DFT results

Q: What does SG4 give for tetragonal La3O4Br (P4/mmm, no. 123)?
A: The lowest zone-center optical phonon frequency (negative if imaginary) is 28.63 cm⁻¹, the average high-frequency dielectric constant is 4.511, the directionally averaged long-wavelength refractive index is 2.124 and the Δn (ne − no) is -0.167.

Q: What does r²SCAN give for cubic Ca3SnSe4 (Pm-3m, no. 221) (remark: doubtful: the cell and its end members may not have kept one structure)?
A: The mixing energy relative to SnSe and CaSe in the Fm-3m structure is 11.91 meV/atom.

Q: What does GGA-PBEsol give for Rb2AuCuSe2 (C2/m)?
A: The average volume per atom is 33.5 A^3/atom.

Task: estimate the GGA-PBEsol result for hexagonal Ti3Co2Ir3 (P-62m, no. 189).
Answer: average volume per atom 13.4 A^3/atom